RbBiHgI6 (P312, #149) was studied in r2SCAN+rVV10, where its electric field gradient Vzz at Rb equals -0.77 ×10²¹ V/m², its η of the EFG at Rb equals 0.00, its absolute value of the nuclear quadrupole coupling constant of rubidium equals 2.50 MHz, its maximum rubidium nuclear quadrupole resonance (NQR) frequency equals 1.25 MHz, its electric field gradient Vzz at Bi equals -0.57 ×10²¹ V/m² and its η of the EFG at Bi equals 0.00. Within hybrid DFT (HSE06), RbTi4O8 (Cm, #8) is found to have a largest absolute integrated magnetization in any Ti atomic sphere of 0.62 μB.